a free pair of neutral argon and osmium atoms (unrestricted formalism, lowest electronic state obtained) was studied in scalar-relativistic MP2 (remark: unlike r2SCAN's), where its difference between the numbers of majority- and minority-spin electrons at 0.9 Å equals 0.00. an isolated pair of neutral Rb and W atoms (lowest electronic state found, spin-unrestricted) was studied in scalar-relativistic PBE0 (remark: unlike r2SCAN's), where its difference between the numbers of majority- and minority-spin electrons at 0.35 Å equals 1 and its difference between the numbers of majority- and minority-spin electrons at 1.8 Å equals 3. a free pair of neutral yttrium and barium atoms (unrestricted formalism, lowest electronic state obtained) was studied in scalar-relativistic r²SCAN, where its difference between the numbers of majority- and minority-spin electrons at 2.4 Å equals 3, its difference between the numbers of majority- and minority-spin electrons at 2.6 Å equals 3 and its difference between the numbers of majority- and minority-spin electrons at 2.8 Å equals 3. Within scalar-relativistic LDA, a free pair of neutral selenium and strontium atoms (unrestricted formalism, lowest electronic state obtained) (remark: unlike r2SCAN's) is found to have a difference between the numbers of majority- and minority-spin electrons at 1.3 Å of 0.00.